{"compound": "RuAgGaAl", "space_group": "F-43m", "method": "DFT-HSE06", "volume [Å³/atom]": 14.5}